DFT results

1. product adduct of the vapor-phase abstraction step RuCl4 + CH3 → RuCl3 + CH3Cl, doublet: ωB97X-D3(BJ) Ru-Cl distance (bond that the reaction breaks) 2.45 Å, Ru-Cl Mayer bond order (bond that the reaction breaks) 0.46, C-Cl distance (bond that the reaction forms) 1.79 Å, C-Cl Mayer bond order (bond that the reaction forms) 0.89